Simulation summary

Task: estimate the r2SCAN+D3(BJ) result for P substituting for S (site 1 of 6) in HfZrTiS6 (space group P3m1) (1 in 24).
Answer: computed gap between filled and empty levels 0.000 eV

Task: estimate the HISS result for V$_{2}$Ti$_{2}$HfN$_{5}$(110) (space group I4/mmm) (thickness t = 8.5 Å) (remark: doubtful).
Answer: work function 2.87 eV